Simulation summary

When the initial uptake of bis(cyclopentadienyl)ruthenium after the inhibitor butylphosphonic acid (100 Pa; a layer with a one-molecule gap in each cell wherever it stays, which leaves SiOCH with none) on bare Ru(0001) vs. methylated a-SiO2 as a SiOCH model (2.8 nm⁻² Si-CH3, 1.4 nm⁻² OH) (precursor pressure at the surface 10 Pa) is calculated with transition-state theory on optB88-vdW//r2SCAN+rVV10 (no better than guessing on published processes) (remark: r2SCAN+rVV10 missed its lab check on sticking probabilities; first steps on ideal surfaces, not a film's selectivity; one patch of a glass that a learned potential made; the slab may have a lower form; this approach missed its lab check on selectivity; uptake on Ru(0001) is rough; uptake on SiOCH may be too low), the lg of the substrate-to-substrate uptake rate ratio, Ru(0001) divided by SiOCH, T = 150 °C is 0.0 and the lg of the substrate-to-substrate uptake rate ratio, Ru(0001) divided by SiOCH, T = 250 °C is -1.0.